Relaxed structures from a DFT study of a Si vacancy near the interface of Al2O3 on 4H-SiC(0001)

They can include metastable forms and reference structures, such as a clean host or a free molecule. Learned potentials proposed many of the starting structures, and made any amorphous part.

A periodic cell (Al50C75H4O81Si74, net moment 2 μB), relaxed in r2SCAN:
284
Lattice="11.0974 0 0 -0.4268 11.0892 0 0.2194 0.2714 24.2736" pbc="T T T"
C 8.168 0.786 0.116
C 10.316 3.069 0.217
C 7.303 3.735 0.207
C 4.269 4.428 0.168
C 6.473 6.644 0.217
C 0.427 8.196 0.201
C 5.574 9.617 0.171
C 0.046 0.08 0.287
C 5.163 1.507 0.306
C 3.419 7.502 0.27
C 8.666 8.903 0.255
C 2.577 10.466 0.277
C 2.202 2.326 0.372
C 1.281 5.225 0.371
C 9.449 5.968 0.422
Si 6.474 0.255 0.794
Si 8.597 2.51 0.785
Si 5.596 3.261 0.834
Si 4.728 6.178 0.758
Si 6.88 8.389 0.782
Si 8.989 10.672 0.849
Si 0.447 1.83 0.881
Si 7.719 5.438 0.896
Si 1.693 7.005 0.86
Si 3.912 9.197 0.891
Si 0.861 9.887 0.877
Si 3.48 1.062 0.975
Si 2.627 4.045 0.997
Si 10.694 4.73 1.048
Si 9.904 7.689 0.982
C 6.46 0.29 2.714
C 8.593 2.514 2.717
C 5.591 3.263 2.741
C 4.725 6.216 2.699
C 6.897 8.43 2.704
C 9.015 10.66 2.748
C 3.463 1.051 2.819
C 0.482 1.796 2.776
C 2.609 4.017 2.844
C 7.722 5.462 2.783
C 1.74 6.957 2.768
C 9.873 7.698 2.837
C 3.879 9.195 2.765
C 0.903 9.918 2.769
C 10.708 4.733 2.879
Si 5.175 7.938 3.347
Si 1.747 0.55 3.414
Si 9.859 1.295 3.391
Si 6.884 2.025 3.351
Si 3.904 2.781 3.431
Si 8.987 4.227 3.429
Si 6.008 4.989 3.384
Si 3.038 5.752 3.412
Si 8.151 7.195 3.397
Si 2.174 8.682 3.399
Si 10.29 9.433 3.414
Si 7.308 10.155 3.365
Si 4.334 10.902 3.401
Si 0.901 3.504 3.459
Si 0.051 6.471 3.458
C 1.754 0.549 5.305
C 9.862 1.295 5.294
C 6.878 2.036 5.255
C 3.896 2.77 5.315
C 0.905 3.504 5.335
C 8.999 4.241 5.317
C 6.012 4.993 5.286
C 3.038 5.737 5.308
C 0.05 6.467 5.336
C 8.153 7.203 5.291
C 5.168 7.941 5.257
C 2.174 8.679 5.289
C 10.291 9.434 5.304
C 7.305 10.158 5.265
C 4.32 10.901 5.287
Si 6.454 0.299 5.885
Si 3.466 1.04 5.926
Si 0.474 1.777 5.937
Si 8.573 2.518 5.927
Si 5.607 3.265 5.919
Si 2.615 4.006 5.939
Si 10.713 4.738 5.946
Si 7.719 5.483 5.926
Si 4.745 6.226 5.927
Si 1.759 6.96 5.946
Si 9.858 7.707 5.931
Si 6.861 8.446 5.898
Si 3.898 9.174 5.902
Si 0.905 9.912 5.932
Si 9.005 10.658 5.92
C 6.498 0.481 7.715
C 6.983 8.323 7.748
C 3.717 9.116 7.744
C 3.462 1.045 7.811
C 0.479 1.776 7.821
C 8.579 2.526 7.817
C 5.606 3.276 7.81
C 2.613 4.001 7.825
C 10.715 4.736 7.828
C 7.732 5.484 7.811
C 4.743 6.219 7.821
C 1.752 6.941 7.832
C 9.865 7.707 7.81
C 0.904 9.906 7.819
C 9.01 10.661 7.808
Si 5.165 1.537 8.436
Si 2.189 2.276 8.45
Si 10.286 3.005 8.441
Si 4.321 4.496 8.448
Si 10.722 11.136 8.441
Si 8.152 0.785 8.45
Si 7.309 3.772 8.461
Si 1.325 5.22 8.463
Si 9.436 5.988 8.451
Si 6.439 6.703 8.482
Si 3.469 7.439 8.471
Si 0.478 8.178 8.456
Si 8.577 8.949 8.463
Si 2.617 10.422 8.465
C 8.122 0.781 10.342
C 5.172 1.551 10.305
C 10.272 2.988 10.322
C 4.323 4.49 10.344
C 9.457 5.998 10.323
C 0.485 8.163 10.35
C 8.576 8.935 10.336
C 10.724 11.118 10.325
C 2.196 2.28 10.36
C 7.318 3.791 10.377
C 1.328 5.205 10.367
C 6.467 6.693 10.365
C 3.456 7.442 10.368
C 2.608 10.423 10.366
C 5.593 9.651 10.67
Si 0.473 1.763 10.911
Si 8.557 2.503 10.901
Si 5.614 3.27 10.936
Si 8.995 10.655 10.925
Si 6.415 0.33 11.011
Si 3.483 1.065 10.963
Si 2.62 4.003 10.956
Si 10.694 4.726 10.952
Si 7.794 5.525 11.048
Si 4.761 6.218 10.968
Si 1.749 6.917 10.975
Si 9.865 7.717 10.971
Si 6.897 8.395 11.045
Si 3.85 9.159 10.995
Si 0.901 9.884 10.957
H 0.503 1.717 12.386
O 10.596 4.661 12.535
H 4.723 6.187 12.46
O 3.616 1.157 12.638
O 8.432 2.442 12.561
O 5.59 3.202 12.608
O 2.764 4.021 12.638
O 1.834 6.872 12.639
O 9.771 7.882 12.626
O 6.954 8.221 12.64
O 0.877 9.689 12.602
O 9.072 10.735 12.559
O 6.194 0.449 12.658
O 8.041 5.652 12.685
O 3.699 9.265 12.656
Al 4.237 10.874 13.511
Al 3.99 2.907 13.576
Al 9.329 4.124 13.646
Al 8.167 7.397 13.592
Al 6.893 2.322 13.732
Al 2.024 8.507 13.679
Al 10.189 9.44 13.698
Al 9.571 1.055 13.764
Al 2.547 5.443 13.931
O 10.316 2.638 14.135
O 10.497 11.136 14.412
O 7.972 1.021 14.619
O 5.1 1.918 14.637
O 7.719 3.75 14.597
O 8.733 8.893 14.633
O 2.716 10.193 14.627
O 3.928 4.404 14.736
O 2.883 7.104 14.733
O 0.487 8.763 14.781
O 2.038 1.729 14.872
Al 1.106 11.101 14.884
Al 0.695 2.837 15.05
O 1.257 4.582 14.96
O 9.749 5.24 15.046
O 5.165 10.448 15.14
O 7.623 6.815 15.256
Al 7.923 5.122 15.732
Al 6.688 11.18 15.789
Al 0.123 5.514 15.976
Al 3.83 9.625 16.077
Al 8.151 8.384 16.23
Al 4.735 1.393 16.266
Al 4.438 4.414 16.421
Al 2.841 7.177 16.491
O 10.955 2.405 16.63
O 0.975 6.902 16.637
Al 0.377 8.63 16.605
O 0.592 10.701 16.62
O 6.23 4.395 16.76
O 4.533 8.01 16.829
O 6.398 1.39 16.894
O 2.315 8.898 16.859
O 7.371 10.015 16.906
O 3.481 11.13 17.043
O 4.053 2.795 17.144
O 9.707 8.466 17.158
O 8.879 5.062 17.318
O 3.251 5.549 17.27
Al 0.232 0.964 17.567
O 0.335 4.718 17.634
Al 6.848 2.956 17.691
Al 10.032 3.578 17.747
O 7.292 7.449 17.724
Al 1.92 10.461 17.862
O 8.526 2.627 18.086
Al 5.627 7.782 18.209
O 1.846 1.123 18.378
Al 1.868 5.188 18.408
Al 8.642 6.475 18.361
O 9.657 11.23 18.543
Al 3.279 2.137 18.588
O 0.581 9.079 18.618
Al 7.122 10.313 18.688
O 5.541 9.486 18.89
Al 9.9 9.076 18.978
O 10.632 2.62 19.226
O 2.375 3.578 19.204
Al 9.146 1.466 19.397
O 6.16 3.462 19.355
O 9.823 7.238 19.421
O 2.685 10.022 19.365
O 4.6 1.197 19.476
O 5.357 6.46 19.515
O 7.366 0.814 19.554
O 8.187 9.3 19.614
O 1.687 6.45 19.681
Al 4.305 10.478 19.669
O 8.133 5.507 19.767
Al 1.782 8.426 19.828
Al 6.471 5.117 19.942
Al 1.01 2.845 20.106
Al 5.92 2.049 20.452
O 3.389 8.14 20.59
Al 9.432 6.285 20.923
O 10.208 9.703 20.947
O 1.516 1.372 21.034
Al 4.423 6.896 21.058
O 9.617 1.167 21.197
O 0.673 4.186 21.181
Al 1.502 5.818 21.424
Al 8.518 9.186 21.408
O 4.517 10.336 21.434
Al 11.155 0.267 21.483
O 1.368 9.082 21.518
O 4.421 2.562 21.601
O 3.417 5.475 21.597
O 11.019 6.844 21.736
O 8.282 7.396 21.712
O 7.204 2.34 21.789
O 6.442 5.146 21.781
O 5.729 7.883 21.849
O 9.248 4.689 22.014
Al 3.027 9.337 22.031
O 7.272 10.362 21.965
Al 2.981 1.445 22.119
Al 8.261 0.945 22.377
Al 7.655 3.957 22.516
Al -0.006 8.523 22.525
Al 5.755 9.602 22.48
Al 3.933 4.068 22.611
Al 6.882 6.786 22.565
Al 10.843 4.2 22.731
O 2.751 10.963 23.025
O 0.387 0.361 23.137
O 3.516 8.039 23.113
O 9.367 9.15 23.114
O 2.597 2.82 23.17
O 1.227 5.254 23.216
H 5.356 1.771 23.486
H 9.722 6.287 23.608

A periodic cell (Al50C75H4O81Si74, charge -2, net moment 2 μB), relaxed in r2SCAN:
284
Lattice="11.0974 0 0 -0.4268 11.0892 0 0.2194 0.2714 24.2736" pbc="T T T"
C 8.168 0.787 0.114
C 10.318 3.071 0.215
C 7.303 3.736 0.204
C 4.269 4.43 0.167
C 6.474 6.646 0.216
C 0.428 8.197 0.2
C 5.575 9.618 0.169
C 0.047 0.081 0.286
C 5.163 1.508 0.304
C 3.421 7.504 0.268
C 8.667 8.903 0.256
C 2.577 10.467 0.275
C 2.201 2.327 0.372
C 1.282 5.228 0.373
C 9.45 5.969 0.419
Si 6.474 0.257 0.802
Si 8.597 2.511 0.791
Si 5.596 3.262 0.84
Si 4.729 6.181 0.767
Si 6.881 8.391 0.791
Si 0.447 1.83 0.886
Si 7.72 5.439 0.902
Si 1.695 7.007 0.866
Si 3.913 9.198 0.897
Si 0.862 9.888 0.881
Si 8.99 10.673 0.855
Si 3.481 1.064 0.977
Si 2.627 4.047 1.003
Si 9.905 7.69 0.988
Si 10.695 4.732 1.053
C 6.461 0.292 2.711
C 8.595 2.516 2.713
C 5.591 3.265 2.737
C 4.727 6.219 2.698
C 6.899 8.431 2.703
C 9.015 10.661 2.746
C 3.463 1.054 2.815
C 0.482 1.798 2.775
C 2.61 4.02 2.843
C 7.724 5.462 2.779
C 1.743 6.96 2.766
C 9.876 7.7 2.834
C 3.881 9.198 2.763
C 0.904 9.92 2.766
C 10.709 4.735 2.879
Si 1.749 0.551 3.421
Si 9.858 1.296 3.399
Si 6.885 2.027 3.362
Si 3.906 2.782 3.438
Si 8.987 4.228 3.438
Si 6.01 4.99 3.393
Si 3.04 5.755 3.421
Si 8.155 7.195 3.407
Si 5.178 7.943 3.362
Si 2.177 8.686 3.41
Si 10.291 9.435 3.424
Si 7.308 10.157 3.38
Si 4.336 10.906 3.412
Si 0.902 3.506 3.465
Si 0.054 6.474 3.467
C 6.878 2.035 5.246
C 1.755 0.552 5.303
C 9.862 1.296 5.292
C 3.897 2.774 5.314
C 0.906 3.507 5.333
C 9.001 4.241 5.318
C 6.013 4.995 5.287
C 3.042 5.741 5.308
C 0.055 6.47 5.337
C 8.157 7.203 5.282
C 5.172 7.947 5.258
C 2.18 8.684 5.286
C 10.293 9.436 5.305
C 7.305 10.16 5.264
C 4.32 10.907 5.282
Si 6.452 0.297 5.93
Si 3.471 1.04 5.935
Si 0.473 1.778 5.942
Si 8.566 2.514 5.937
Si 5.613 3.262 5.929
Si 2.619 4.01 5.944
Si 7.723 5.489 5.937
Si 4.751 6.237 5.938
Si 9.857 7.708 5.942
Si 6.868 8.448 5.929
Si 3.907 9.186 5.933
Si 0.909 9.912 5.942
Si 8.998 10.657 5.931
Si 10.713 4.741 5.953
Si 1.766 6.97 5.957
C 6.468 0.414 7.729
C 6.98 8.332 7.746
C 3.461 1.05 7.811
C 0.479 1.779 7.819
C 8.578 2.515 7.82
C 5.603 3.275 7.812
C 2.615 4.006 7.822
C 10.719 4.738 7.829
C 7.733 5.481 7.816
C 4.749 6.23 7.823
C 1.766 6.949 7.836
C 9.873 7.711 7.817
C 3.75 9.144 7.754
C 0.905 9.915 7.822
C 9.003 10.66 7.808
Si 8.102 0.76 8.442
Si 5.191 1.503 8.429
Si 2.195 2.276 8.446
Si 10.279 3.003 8.436
Si 4.33 4.505 8.442
Si 10.713 11.134 8.437
Si 7.31 3.769 8.455
Si 1.331 5.231 8.459
Si 9.436 5.992 8.45
Si 6.451 6.734 8.483
Si 3.491 7.476 8.474
Si 0.483 8.183 8.455
Si 8.551 8.943 8.462
Si 2.638 10.417 8.467
C 8.116 0.78 10.344
C 5.176 1.55 10.307
C 10.272 2.991 10.316
C 4.324 4.495 10.336
C 9.459 6 10.325
C 8.566 8.936 10.343
C 10.72 11.122 10.32
C 2.195 2.285 10.356
C 7.32 3.791 10.372
C 1.33 5.212 10.363
C 6.468 6.704 10.377
C 3.461 7.454 10.373
C 0.487 8.169 10.352
C 2.61 10.427 10.373
C 5.583 9.669 10.686
Si 0.472 1.764 10.899
Si 8.554 2.493 10.884
Si 5.612 3.266 10.915
Si 2.624 4.008 10.94
Si 10.697 4.728 10.947
Si 0.907 9.896 10.948
Si 8.985 10.653 10.91
Si 6.401 0.277 11.02
Si 3.491 1.065 10.95
Si 7.788 5.53 11.043
Si 4.762 6.228 10.958
Si 1.762 6.927 10.964
Si 9.857 7.728 10.96
Si 3.916 9.183 11.001
Si 6.838 8.449 11.069
H 0.5 1.718 12.376
O 10.61 4.644 12.533
H 4.706 6.175 12.453
O 3.616 1.168 12.639
O 8.449 2.448 12.556
O 5.592 3.234 12.595
O 2.765 4.027 12.629
O 1.83 6.867 12.638
O 9.791 7.869 12.627
O 0.853 9.711 12.604
O 9.085 10.731 12.555
O 6.22 0.576 12.703
O 8.072 5.609 12.691
O 6.984 8.17 12.658
O 3.617 9.252 12.685
Al 4.02 2.935 13.545
Al 4.244 10.875 13.474
Al 9.303 4.104 13.606
Al 8.199 7.369 13.582
Al 2.051 8.524 13.638
Al 6.874 2.257 13.674
Al 10.192 9.444 13.667
Al 9.572 1.051 13.752
Al 2.544 5.455 13.901
O 10.311 2.633 14.138
O 10.476 11.13 14.433
O 7.992 1.011 14.635
O 5.087 1.956 14.649
O 7.705 3.718 14.595
O 8.761 8.874 14.636
O 3.923 4.421 14.725
O 2.885 7.105 14.73
O 2.716 10.215 14.657
O 0.505 8.783 14.772
O 2.007 1.699 14.917
Al 1.09 11.072 14.872
Al 0.687 2.828 15.043
O 1.263 4.573 14.957
O 9.745 5.216 15.037
O 5.155 10.469 15.146
O 7.641 6.801 15.263
Al 7.931 5.098 15.704
Al 6.688 11.182 15.787
Al 0.122 5.504 15.954
Al 3.816 9.633 16.068
Al 4.72 1.379 16.247
Al 8.156 8.373 16.215
Al 4.427 4.402 16.404
Al 2.836 7.172 16.478
O 10.942 2.405 16.639
O 0.964 6.898 16.622
Al 0.374 8.63 16.581
O 0.58 10.67 16.628
O 6.211 4.393 16.767
O 4.531 8.012 16.826
O 6.382 1.379 16.901
O 2.313 8.887 16.876
O 7.367 10.007 16.904
O 4.04 2.785 17.139
O 3.479 11.124 17.07
O 9.708 8.462 17.162
O 8.866 5.049 17.312
O 3.244 5.546 17.268
Al 0.22 0.943 17.534
O 0.325 4.72 17.628
Al 6.834 2.951 17.674
Al 10.018 3.577 17.742
O 7.289 7.448 17.728
Al 1.911 10.448 17.868
O 8.51 2.622 18.08
Al 5.623 7.781 18.201
O 1.823 1.115 18.375
Al 1.859 5.184 18.396
Al 8.633 6.461 18.35
O 9.647 11.247 18.537
Al 3.263 2.124 18.572
O 0.577 9.07 18.635
Al 7.123 10.31 18.682
O 5.541 9.483 18.893
Al 9.899 9.052 18.973
O 2.362 3.57 19.195
O 10.598 2.655 19.251
Al 9.137 1.475 19.394
O 6.153 3.457 19.354
O 9.816 7.221 19.414
O 2.675 10.025 19.38
O 4.586 1.198 19.482
O 5.354 6.457 19.514
O 7.358 0.808 19.557
O 8.191 9.3 19.612
O 1.684 6.442 19.68
Al 4.301 10.479 19.662
O 8.126 5.499 19.764
Al 1.781 8.42 19.831
Al 6.465 5.111 19.937
Al 0.996 2.846 20.1
Al 5.914 2.047 20.449
O 3.39 8.135 20.585
Al 9.427 6.277 20.919
O 10.209 9.701 20.947
O 1.506 1.375 21.031
Al 4.424 6.895 21.06
O 9.609 1.161 21.196
O 0.677 4.184 21.187
Al 1.501 5.815 21.424
Al 8.52 9.185 21.409
O 4.52 10.33 21.428
Al 11.147 0.267 21.481
O 1.369 9.066 21.522
O 4.417 2.563 21.602
O 3.418 5.473 21.594
O 11.013 6.841 21.73
O 8.28 7.393 21.706
O 7.201 2.339 21.786
O 6.442 5.145 21.777
O 5.732 7.881 21.845
O 9.247 4.686 22.01
Al 3.028 9.337 22.03
O 7.271 10.358 21.963
Al 2.973 1.449 22.118
Al 8.257 0.943 22.381
Al 7.653 3.955 22.518
Al -0.007 8.518 22.532
Al 5.754 9.599 22.484
Al 3.93 4.068 22.617
Al 6.882 6.784 22.568
Al 10.844 4.204 22.736
O 2.748 10.964 23.016
O 0.384 0.36 23.133
O 3.522 8.039 23.108
O 9.365 9.144 23.112
O 2.59 2.824 23.167
O 1.228 5.261 23.214
H 5.358 1.771 23.484
H 9.721 6.289 23.605

A periodic cell (Al50C75H4O81Si74, net moment 2 μB), relaxed in r2SCAN:
284
Lattice="11.0974 0 0 -0.4268 11.0892 0 0.2194 0.2714 24.2736" pbc="T T T"
C 8.183 0.789 0.128
C 10.335 3.072 0.226
C 7.32 3.741 0.215
C 4.287 4.433 0.18
C 6.487 6.652 0.225
C 0.442 8.2 0.216
C 5.588 9.624 0.19
C 0.065 0.08 0.3
C 5.181 1.51 0.328
C 3.435 7.515 0.304
C 8.681 8.906 0.265
C 2.595 10.472 0.305
C 2.223 2.327 0.393
C 1.3 5.232 0.383
C 9.465 5.973 0.429
Si 6.492 0.259 0.816
Si 8.613 2.514 0.795
Si 5.614 3.265 0.849
Si 4.744 6.185 0.775
Si 6.894 8.395 0.798
Si 0.467 1.831 0.889
Si 7.735 5.447 0.906
Si 1.709 7.013 0.884
Si 3.932 9.21 0.93
Si 0.882 9.888 0.899
Si 9.006 10.674 0.863
Si 3.505 1.062 1.008
Si 2.644 4.049 1.008
Si 9.916 7.692 0.997
Si 10.713 4.735 1.055
C 6.488 0.294 2.74
C 8.611 2.519 2.729
C 4.741 6.221 2.714
C 6.91 8.435 2.72
C 0.505 1.794 2.783
C 5.611 3.264 2.756
C 7.738 5.474 2.794
C 1.76 6.97 2.794
C 3.911 9.213 2.812
C 0.932 9.915 2.792
C 9.034 10.658 2.763
C 3.497 1.045 2.859
C 2.626 4.018 2.854
C 10.729 4.739 2.885
C 9.883 7.699 2.853
Si 1.771 0.548 3.432
Si 9.88 1.296 3.396
Si 6.904 2.025 3.375
Si 3.922 2.784 3.447
Si 9.005 4.238 3.43
Si 6.024 4.993 3.392
Si 3.052 5.753 3.425
Si 8.157 7.209 3.427
Si 5.195 7.942 3.374
Si 2.213 8.691 3.444
Si 10.316 9.432 3.426
Si 7.325 10.155 3.394
Si 0.917 3.504 3.464
Si 0.067 6.476 3.472
Si 4.388 10.912 3.473
C 1.781 0.544 5.318
C 9.879 1.292 5.294
C 6.903 2.054 5.283
C 3.91 2.77 5.328
C 0.914 3.5 5.338
C 9.018 4.261 5.31
C 6.023 4.997 5.287
C 3.045 5.731 5.317
C 0.063 6.473 5.347
C 8.144 7.225 5.335
C 5.184 7.935 5.279
C 10.33 9.425 5.308
C 7.331 10.148 5.294
C 2.237 8.691 5.351
C 4.41 10.917 5.404
Si 3.492 1.038 5.948
Si 0.489 1.771 5.939
Si 8.598 2.541 5.911
Si 5.618 3.276 5.92
Si 2.622 3.999 5.946
Si 10.726 4.74 5.949
Si 7.727 5.489 5.929
Si 4.749 6.219 5.931
Si 9.863 7.708 5.941
Si 0.938 9.906 5.95
Si 9.039 10.64 5.909
Si 6.593 0.355 6.042
Si 1.773 6.961 5.959
Si 6.845 8.455 5.968
Si 3.967 9.176 5.992
C 3.449 1.029 7.819
C 0.468 1.758 7.82
C 8.559 2.529 7.786
C 5.601 3.297 7.799
C 2.603 3.981 7.83
C 10.705 4.723 7.83
C 7.723 5.487 7.806
C 4.727 6.199 7.818
C 1.745 6.938 7.837
C 9.822 7.707 7.814
C 0.953 9.881 7.831
C 9.019 10.626 7.781
C 6.699 8.489 7.896
C 4.061 9.143 7.918
Si 8.085 0.761 8.248
Si 5.141 1.582 8.407
Si 10.266 2.98 8.436
Si 7.3 3.775 8.445
Si 4.307 4.484 8.448
Si 9.423 5.977 8.446
Si 8.503 8.934 8.447
Si 10.73 11.108 8.434
Si 2.175 2.255 8.459
Si 1.317 5.205 8.463
Si 6.423 6.683 8.47
Si 3.46 7.413 8.473
Si 0.456 8.166 8.46
Si 2.678 10.386 8.481
C 5.478 9.209 8.595
C 5.533 9.516 10.133
C 8.045 0.724 10.194
C 5.147 1.522 10.272
C 10.234 2.947 10.318
C 4.307 4.448 10.341
C 9.437 5.975 10.317
C 8.543 8.903 10.313
C 10.7 11.087 10.31
C 2.172 2.244 10.369
C 7.302 3.767 10.357
C 1.304 5.166 10.363
C 6.443 6.645 10.35
C 3.42 7.376 10.357
C 0.461 8.136 10.353
C 2.596 10.393 10.375
Si 6.346 0.185 10.818
Si 8.499 2.439 10.849
Si 0.443 1.728 10.904
Si 5.609 3.227 10.911
Si 10.666 4.693 10.934
Si 3.846 9.095 10.924
Si 8.946 10.63 10.856
Si 3.473 1.035 10.965
Si 2.603 3.967 10.953
Si 7.772 5.503 11.034
Si 4.74 6.173 10.963
Si 1.718 6.877 10.972
Si 9.832 7.7 10.959
Si 6.841 8.373 10.96
Si 0.881 9.859 10.95
H 0.465 1.681 12.38
O 5.685 11.17 12.437
O 8.375 2.344 12.512
O 10.592 4.668 12.521
H 4.705 6.145 12.455
O 9.013 10.746 12.491
O 3.646 1.123 12.643
O 5.609 3.159 12.584
O 2.759 3.984 12.633
O 1.794 6.834 12.637
O 9.71 7.892 12.613
O 6.862 8.268 12.565
O 3.726 9.157 12.581
O 0.858 9.675 12.598
O 8.005 5.677 12.669
Al 4.239 10.724 13.414
Al 8.074 7.438 13.545
Al 4.008 2.876 13.556
Al 9.514 1.065 13.688
Al 9.364 4.181 13.665
Al 1.984 8.456 13.665
Al 10.128 9.439 13.673
Al 6.911 2.421 13.773
Al 2.534 5.404 13.924
O 10.275 2.643 14.116
O 10.439 11.132 14.368
O 7.913 1.032 14.57
O 5.171 1.976 14.637
O 7.753 3.802 14.576
O 8.654 8.925 14.6
O 2.701 10.109 14.562
O 3.923 4.383 14.721
O 2.857 7.069 14.723
O 2.002 1.669 14.84
O 0.439 8.762 14.764
Al 1.064 11.037 14.826
Al 0.672 2.792 15.027
O 1.245 4.54 14.954
O 9.758 5.281 15.053
O 5.14 10.446 15.093
O 7.592 6.83 15.228
Al 7.927 5.156 15.737
Al 6.666 11.17 15.752
Al 0.137 5.496 15.981
Al 3.809 9.613 16.036
Al 4.739 1.384 16.23
Al 8.131 8.389 16.212
Al 4.435 4.394 16.406
Al 2.833 7.163 16.48
O 10.943 2.391 16.621
O 0.968 6.894 16.63
Al 0.359 8.62 16.591
O 0.574 10.677 16.588
O 6.233 4.376 16.743
O 4.523 8.005 16.812
O 2.3 8.885 16.826
O 6.394 1.369 16.889
O 7.348 10.014 16.886
O 3.462 11.123 16.988
O 4.047 2.775 17.126
O 9.69 8.462 17.142
O 8.879 5.067 17.316
O 3.249 5.533 17.259
Al 0.228 0.94 17.539
O 0.34 4.705 17.635
Al 6.844 2.939 17.689
O 7.285 7.442 17.708
Al 10.033 3.57 17.75
Al 1.917 10.442 17.83
O 8.525 2.622 18.083
Al 5.621 7.78 18.194
O 1.84 1.094 18.359
Al 1.875 5.171 18.409
Al 8.644 6.484 18.359
O 9.652 11.225 18.53
Al 3.272 2.113 18.57
O 0.575 9.077 18.61
Al 7.114 10.316 18.674
O 5.539 9.479 18.884
Al 9.893 9.086 18.974
O 10.629 2.622 19.236
O 2.374 3.555 19.197
O 2.706 9.982 19.319
Al 9.15 1.461 19.4
O 6.16 3.46 19.353
O 9.824 7.247 19.418
O 4.596 1.187 19.469
O 5.357 6.461 19.51
O 7.364 0.814 19.552
O 8.178 9.303 19.605
O 1.696 6.438 19.675
Al 4.306 10.469 19.671
O 8.136 5.513 19.765
Al 1.775 8.433 19.834
Al 6.476 5.116 19.942
Al 1.011 2.84 20.116
Al 5.922 2.046 20.452
O 3.359 8.125 20.636
Al 9.441 6.294 20.923
O 10.199 9.704 20.938
O 1.528 1.368 21.041
Al 4.429 6.894 21.054
O 9.625 1.157 21.202
O 0.69 4.184 21.192
Al 1.52 5.818 21.426
Al 8.515 9.189 21.405
O 4.51 10.327 21.435
Al 11.166 0.256 21.492
O 1.362 9.133 21.522
O 4.433 2.555 21.605
O 3.433 5.47 21.602
O 11.038 6.858 21.73
O 8.286 7.399 21.712
O 7.215 2.342 21.79
O 6.452 5.147 21.782
O 5.728 7.88 21.854
O 9.262 4.698 22.017
O 7.268 10.362 21.972
Al 2.994 1.442 22.134
Al 3.023 9.339 22.06
Al 8.268 0.943 22.386
Al 7.668 3.96 22.52
Al 0.003 8.531 22.538
Al 5.75 9.601 22.495
Al 3.954 4.066 22.622
Al 6.887 6.788 22.571
Al 10.857 4.209 22.741
O 0.402 0.344 23.147
O 9.374 9.149 23.119
O 2.774 10.968 23.053
O 2.623 2.816 23.19
O 1.241 5.268 23.224
O 3.532 8.066 23.153
H 5.369 1.766 23.508
H 9.736 6.295 23.615
